H interstitial at SiO2/polar GaN interfaces, 1.5 Å into the amorphous SiO2 from interface 1, the Ga face, (0001), of GaN against SiO2, bonded to 1 O at charge +1, bonded to 1 Ga at charge -1; TASK (remark: one site in one model; the same calculation in HSE06 missed its lab check); ε(+1/-1) − E_VBM, GaN 1.86 eV
missing N atom near the interface of an Al2O3 film on GaN(0001), in the GaN, 0.9 Å away from interface 2 with Al2O3, nitrogen face (000-1); DFT-r2SCAN (remark: one site in one model; a metastable level in HSE06; a lower state of another sort isn't counted; the same calculation in HSE06 missed its lab check); ε(+3/+2) − E_VBM, GaN 0.23 eV
Al vacancy near the interface of pseudomorphic Al0.25Ga0.75N on GaN(0001), depth 4.2 Å in Al0.25Ga0.75N from interface 1, GaN Ga-face (0001) contacting Al0.25Ga0.75N, bonded to 4 N; DFT-r2SCAN (remark: one site in one model; the defect moves or rebonds away from this site; the same calculation in HSE06 missed its lab check); ε(+3/+2) − E_VBM, GaN 0.35 eV; ε(+2/0) − E_VBM, GaN 0.06 eV
N vacancy decorated with 2 H atoms in the interfacial region of Al2SiO5 on GaN(0001), in the GaN, 1.5 Å away from interface 1 with Al2SiO5, gallium face (0001); DFT-r2SCAN (remark: one site in one model; the passivant doesn't stay bonded at the defect; the defect moves or rebonds away from this site; includes a wider rearrangement of the stack; an unsure charge correction; the same calculation in HSE06 missed its lab check); ε(+5/+3) − E_VBM, GaN 0.97 eV
interstitial O near the interface of HfO2 on GaN(0001), 3.5 Å into the amorphous HfO2 from interface 1, the Ga face, (0001), of GaN against HfO2, bonded to 3 Hf + 1 O at charge 0, bonded to 4 Hf at charge -2; TASK (remark: one site in one model; includes a wider rearrangement of the stack; not converged with the cell's size; the same calculation in HSE06 missed its lab check); ε(0/-2) − E_VBM, GaN 0.27 eV
H interstitial near the interface of pseudomorphic Al0.5Ga0.5N with GaN(0001), 2.6 Å into the Al0.5Ga0.5N from interface 2, the N face, (000-1), of GaN against Al0.5Ga0.5N, bonded to 1 Ga + 1 N at charge +1, bonded to 1 Al + 2 Ga at charge -1; DFT-HSE06 (remark: one site in one model; a metastable level; this method missed its lab check); ε(0/-1) − E_VBM, GaN 1.78 eV; E_CBM(GaN) − ε(0/-1) 1.43 eV; ε(0/-1) − E_VBM, Al0.5Ga0.5N 2.18 eV; E_CBM(Al0.5Ga0.5N) − ε(0/-1) 1.97 eV